Within PBEsol on rescaled r2SCAN geometries, the Ti-C pair (Ti on Co's site and interstitial C) in Co [Fm-3m] (separated by 3.05 Å, 3 host atoms adjacent to both, 6 Co around C, 108-site supercell) (remark: not checked against measurements) is found to have a binding energy Eb (positive values indicate an attractive interaction) of 0.121 eV. the Ge–Ge bond-breaking reaction of N(CH3)4⁺/OH⁻ with GeH(GeH3)2-GeH3, a cluster model for germanium, in water (with 3 extra waters treated explicitly, 1 mol L⁻¹ preassembled etchant, direct pathway involving no adduct) was studied in ωB97M-V/SMD//B3LYP-D4 (remark: this method missed its lab check; no saddle was found, so a constrained structure stands in for it), where its G(TS1) − G(separated reactants) for Ge-O formation and Ge-Ge cleavage at 25 °C equals 83.2 kJ mol⁻¹. a 2-atom Sn cluster on bare TaC(100) (lowest form found, unreacted with the surface) was studied in PBEsol (remark: the same calculation in r2SCAN+rVV10 missed its lab check), where its average adatom–adatom binding energy per atom of the cluster, isolated-adatom reference (positive = attractive) equals 0.08 eV and its reaction energy for cluster(N) → cluster(N−1) + isolated adatom, all adsorbed equals 0.16 eV. Within r2SCAN on r2SCAN+rVV10 geometries, a Mo atom (bonded to 6 F, and to O of the surface) of intact adsorbed MoF6 on HfO2(001) (monoclinic, clean surface) (at a coverage of 0.95/nm²) (remark: the surface is metastable, as it has a lower form; partly dissociated, with a bond stretched by over 18%; at best metastable, as a reacted form is lower; a bond of the surface opens) is found to have a Q_Bader of Mo (ground state) of 3.05 e. An In atom (bonded to 6 O at 2.06 to 2.34 Å) in amorphous 1:2:1 indium-gallium-zinc oxide (pristine, quenched model 7) was studied in r²SCAN (remark: such values missed their lab check, which had only other elements; a learned potential made the glass), where its quadrupole coupling constant C_Q of ¹¹⁵In equals 218 MHz and its electric-field-gradient (EFG) asymmetry η equals 0.79. Within r²SCAN, an O atom (bonded to 1 In, 1 Ga and 1 Zn; 2.95 Å from the defect) at an O vacancy (charge 0; the missing O was bonded to 2 In and 2 Zn; nearest metals In at 1.8 Å, In at 1.9 Å, Zn at 2.0 Å, Zn at 2.6 Å and Ga at 3.7 Å) in amorphous 5:1:6 indium-gallium-zinc oxide (remark: such values missed their lab check; a learned potential made the glass) is found to have a ¹⁷O NMR quadrupolar coupling parameter C_Q of 4.56 MHz and an electric-field-gradient (EFG) asymmetry η of 0.26. Within binary-encounter-Bethe (BEB) theory on G0W0 levels//ωB97X-D3(BJ), gaseous Sb(NH2)3 (name: triamidoantimony) (remark: not checked against measurements) is found to have a total cross section for ionization by electron impact at 70 eV of 13.4 Å², a total cross section for ionization by electron impact at 100 eV of 12.8 Å², a total cross section for ionization by electron impact at 200 eV of 10.0 Å², a total cross section for ionization by electron impact at 500 eV of 5.82 Å² and a total cross section for ionization by electron impact at 1000 eV of 3.51 Å². A top Zn atom (originally bonded to 4 F and 1 O) carrying 2 acnac (the surface has 2 F fewer; acnac = 4-iminopent-2-en-2-olate) on fluorinated wz-ZnO(10-10), 11.9 F nm⁻² (1.34 nm^2 surface supercell) was studied in r2SCAN+rVV10 (remark: the surface is metastable, as it has a lower form), where its Bader net atomic charge (NAC) of Zn equals 1.29 e, its net Bader charge of all ligands equals -0.96 e, its outward relaxation of the Zn atom equals 1.07 Å, its shortest Zn-surface bond distance, d_min equals 2.00 Å and its number of remaining Zn–surface bonds equals 1. An O atom (bonded to 1 Ga and 2 Zn; 3.71 Å from the defect) at interstitial H (charge -1; as H on metal; nearest metals Zn at 1.7 Å, Zn at 1.7 Å, Zn at 3.2 Å, Ga at 3.3 Å and Ga at 3.3 Å) in amorphous gallium-zinc oxide (1:1 Ga:Zn) was studied in HSE06 on r2SCAN geometries (remark: such values missed their lab check; a learned potential made the glass; usually not the lowest form at this charge), where its ¹⁷O NMR quadrupolar coupling parameter C_Q equals 5.85 MHz. A C atom (bonded to 2 H, N and C; one of 6 alike) of intact adsorbed Ta(NtBu)(NEt2)3 on non-crystalline Al2O3 carrying 7.2 OH per nm² of surface (at a coverage of 0.45/nm²) was studied in PBEsol ΔSCF on r2SCAN+rVV10 geometries (remark: not checked against measurements; one small patch, and a learned potential made the glass; the surface is metastable, as it has a lower form; at best metastable, as a reacted form is lower), where its core-level C 1s binding-energy shift (relative to C bonded to 2 H, N and C in gaseous Ta(NtBu)(NEt2)3, a mean over 6 such atoms) equals -0.87 eV. Within CCSD(T)//ωB97X-D3(BJ), the gas-phase dissociative ionization e⁻ + Mg(EtCp)(OH) → Mg(EtCp) + OH⁺ + 2 e⁻ (remark: not checked against measurements) is found to have a thermochemical onset at 0 K of 17.65 eV. An O atom (bonded to 3 Ti of the surface) of reacted acetylacetone (enol) (split into C5H7O (on Ti), O (on Ti) and H (on Ti)) on adsorbate-free Ti(0001) (at a coverage of 0.84/nm²) was studied in r2SCAN ΔSCF on r2SCAN+rVV10 geometries (remark: not checked against measurements; other products may be lower), where its core-level O 1s binding-energy shift (relative to O bonded to C in gaseous Hacac, after adding the adsorbate-free surface's work function) equals -2.44 eV, its initial-state part of the O 1s shift (relative to O bonded to C in gaseous Hacac, after adding the adsorbate-free surface's work function) equals 1.09 eV and its final-state (screening) part of the O 1s shift (relative to O bonded to C in gaseous Hacac, after adding the adsorbate-free surface's work function) equals -3.53 eV. The recoil ejection of Br from the surface of clean Cu(111) + 18.2 Br/nm² (outermost Br atom with 2 Br-Cu bonds to the surface, recoil along the outward surface normal, 0.66 nm² cell, 0 K) was studied in r²SCAN, where its pre-kick mean Br-Cu bond length to the surface equals 2.37 Å, its initial Bader charge of the Br recoil atom equals -0.42 e and its mean Bader charge on the bonded Cu neighbors before the kick equals 0.63 e. Within PBEsol, AlN:Ca,Zr (16.7 and 16.7 cat%, respectively), layered hexagonal structure with the layers fixed flat (εxx = εyy = 0% referred to the wurtzite phase's (0001) plane, one SQS realization, Al32Ca8Zr8N48) (remark: not checked against measurements) is found to have an a-axis lattice parameter of 3.310 Å and a lattice parameter c of 4.623 Å. SiMe3(NHSiMe3) adsorbed on Si(110), with one H on each top Si atom (coverage 0.80 per nm², intact) was studied in HSE06-D3//r2SCAN+rVV10 (remark: not checked against measurements), where its Ead (negative values indicate attraction to the surface) equals -0.59 eV. an isolated slab with 6 metal-atom layers built from bulk ferroelectric Pca21 Hf0.5Zr0.5O2 in the (111) orientation (polar axis c, Hf and Zr in alternate planes, with 1 × (OH⁻ added on the positive face and H⁺ added on the negative face), doped with 1 Ge for Hf per 45 Å² cell, dopants in the outermost cation layer at the polarization's positive face) was studied in LDA on r2SCAN+rVV10 geometries (remark: not checked against measurements; sensitive to the arrangement of H), where its change in vacuum-level offset upon doping (positive-polarization face minus negative-polarization face) equals 1.07 eV. An O–O defect pair (O_N–O_N) in h-BN (at the measured lattice, charge -1, C1 symmetry, atom: the defect's O with the longer distance to its nearest B, with 2 B as neighbours) was studied in r²SCAN, where its Einstein wavenumber ν̃_E in the stiffest direction with the remaining atoms held fixed equals 763 cm^-1, its single-atom vibrational frequency along the axis of intermediate stiffness with all other atoms frozen equals 674 cm^-1 and its lowest principal Einstein frequency of the atom with the rest of the lattice held fixed equals 385 cm^-1. Vacancy-mediated migration of Sc in Al3Ni2 [P-3m1] (Sc substituting for Ni together with an Ni vacancy as the initial state, whose lowest-energy solute-vacancy complex places Sc on an Al site) was studied in r²SCAN, where its magnetic moment of Sc at the transition state equals 0 μB, its relaxation volume at the saddle point equals 17.1 Å^3, its d_min(Sc-Ni) at the TS equals 2.70 Å and its d_min(Sc-Al) at the TS equals 2.85 Å. gaseous ScOF (name: fluorooxoscandium) was studied in binary-encounter-Bethe (BEB) theory on G0W0 levels//ωB97X-D3(BJ) (remark: not checked against measurements), where its total cross section for ionization by electron impact at 12 eV equals 0.416 Å², its total cross section for ionization by electron impact at 15 eV equals 1.30 Å², its total cross section for ionization by electron impact at 20 eV equals 2.78 Å², its total cross section for ionization by electron impact at 30 eV equals 4.67 Å², its total cross section for ionization by electron impact at 50 eV equals 6.45 Å² and its total cross section for ionization by electron impact at 70 eV equals 7.10 Å². Within PBE0-D3(BJ)//ωB97X-D3(BJ), gaseous Fe(CO)4(NMe3) (name: tetracarbonyl(trimethylamine)iron) (remark: not checked against measurements) is found to have a vertical detachment energy (VDE) of the anion as a loosely bound fragment complex of 2.96 eV. the W(NH2)Cl5 + NH3 → W(NH2)2Cl4 + HCl protolysis transition state in the gas phase (reaction path with spin multiplicity 1) was studied in ωB97X-D3(BJ), where its imaginary frequency ν‡ (absolute value) equals 858 cm^-1 and its sum of Hirshfeld charges on the atoms of the first reactant equals -0.13 e. 2H-MoS2 (space group P63/mmc) with Si replacing 2.08% of the S atoms (7.7×10²⁰ cm⁻³) (layered crystal in bulk form, neutral dopant superlattice, r2SCAN+rVV10 cell parameters of the undoped host, SOC excluded) was studied in HSE06 on r2SCAN+rVV10 geometries (remark: not checked against measurements), where its calculated undoped host band gap equals 1.489 eV and its calculated lowest unoccupied minus highest occupied band energy in the doped supercell over the k-point set equals 0.650 eV. Within r2SCAN molecular dynamics, one impact of a neutral 50 eV Ar atom on pristine TiN(100) (perpendicular impact aimed 0.1 Å from the highest Ti atom, trajectory 0.10 Å from an Ti 0.2 Å deep and 0.10 Å from an N 2.2 Å deep, slab temperature 0 K, depth increasing into the slab from zero at the host's highest atom, negative above it) (remark: one trajectory, not a mean) is found to have a depth z of the projectile 0.8 fs into the simulation of -4.07 Å, a depth z of the projectile 5 fs into the simulation of -3.42 Å, a depth z of the projectile 9.2 fs into the simulation of -2.77 Å, a depth z of the projectile 13.4 fs into the simulation of -2.12 Å, a depth z of the projectile 17.7 fs into the simulation of -1.48 Å and a depth z of the projectile 21.9 fs into the simulation of -1.01 Å. A B–Ti defect pair (B_Mg–Ti_Mg) in B1 MgO (q = +3, point group Cs) was studied in HSE06 at r2SCAN's lattice, where its mean separation of the defect's boron atom from 3 neighbouring oxygen atoms equals 1.400 Å. Within rev-vdW-DF2, an ordered monolayer of the thiol C8H18S (R-SH → RS* + ½ H2, R = octyl) on bare Nb(110) (4.34 molecules per nm², 1 per cell) (remark: this kind of calculation missed its lab check; such tilts were far too large) is found to have an inclination of the molecular tails to the surface normal of 38 degrees. An O atom (bonded to 2 In and 1 Zn; 3.21 Å from the defect) at interstitial H (charge -1; as H on metal; nearest metals Zn at 1.7 Å, Ga at 2.0 Å, Zn at 2.0 Å, Ga at 3.1 Å and Zn at 3.2 Å) in amorphous In-Ga-Zn oxide (In:Ga:Zn = 2:1:2) was studied in HSE06 on r2SCAN geometries (remark: such values missed their lab check; a learned potential made the glass; usually not the lowest form at this charge), where its ¹⁷O NMR quadrupolar coupling parameter C_Q equals 4.38 MHz. the cleavage of the Si–N bond in the oxynitride cluster model Si(OSiH3)(NH2)2–NHSiH3 of silicon oxynitride by F⁻ and NH4⁺ in water (associative reaction path, 1 M etchant as a preformed complex, 3 added explicit waters) was studied in LC-ωPBE-D3(BJ)/SMD//B3LYP-D4 (remark: this method missed its lab check), where its free energy of the product complex with respect to the isolated reactants at 25 °C equals -34.9 kJ mol⁻¹. A Ga–Mg defect pair (Ga_Si–Mg_Si) in 4H-CSi (4H polytype, charge 0, spin 3/2, on the hexagonal site of Si and the quasi-cubic site of Si, about Cs symmetry, nucleus: Ga with 4 C at 1.99 Å, part of the defect, 1.99 Å from the atom with the most spin) was studied in HSE06 (remark: the isotropic part lacks core polarization), where its gallium-69 hyperfine parameter along the principal axis of weakest coupling equals -27.4 MHz, its intermediate-magnitude principal value of the ⁶⁹Ga hyperfine tensor equals -34.9 MHz and its principal value of A(⁶⁹Ga) with the greatest magnitude equals -36.5 MHz. Within harmonic transition-state theory on r2SCAN+rVV10//rev-vdW-DF2, the reaction HCOOH* → HCO* + OH* on Ru(0001) precovered with 1.3 dmpd per nm² (1.59 nm² cell, dmpd: 2,4-dimethylpentadienyl) (remark: the same calculation in rev-vdW-DF2 missed its lab check on clean surfaces' barriers; any barrier to entering the layer is left out) is found to have a log10 of the reactive sticking coefficient at 300 °C, neglecting site blocking by the layer of 0.0. Within harmonic transition-state theory on rev-vdW-DF2, Si2Cl6* → 2 SiCl3* on Si-terminated CoSi2(111) with 8.1 nm⁻² of preadsorbed Cl (cell cross-section 1.12 nm^2) (remark: this method missed its lab check on clean surfaces' barriers; the surface itself rearranges; the barrier may be too high, as the path starts above the reactants' lowest state; the layer rearranges into a higher form than its reference, and a lower one may exist; only an estimate, as no saddle converged; may be too fast, as any rise to the separated fragments isn't counted; further bonds break past the saddle) is found to have a log10 of the forward rate constant in s⁻¹ at 200 °C of -48.7, a log10 of the forward rate constant in s⁻¹ at 300 °C of -38.2 and a log10 of the forward rate constant in s⁻¹ at 400 °C of -30.7. Within LAK on r2SCAN geometries, an O atom (bonded to 3 In and 1 Zn; 3.39 Å from the defect) at interstitial H (charge -1; as a hydroxyl; nearest metals Zn at 2.4 Å, Zn at 2.4 Å, In at 2.6 Å, In at 2.7 Å and Zn at 2.7 Å) in amorphous In-Zn oxide (In:Zn = 1:2) (remark: such values missed their lab check; a learned potential made the glass; it may ionize in a larger cell; metals trap two of the electrons, and in HSE06 such forms are almost never as stable as charge +1; includes a lasting rearrangement of the glass; the sign means little, as η is near 1) is found to have a ¹⁷O NMR quadrupolar coupling parameter C_Q of 1.90 MHz. Within rev-vdW-DF2, substitutional Co on the W site with an adjacent H adatom in freestanding single-layer 2H-WSe2 is found to have a charge state with the lowest formation energy at midgap EF of 0.00 e.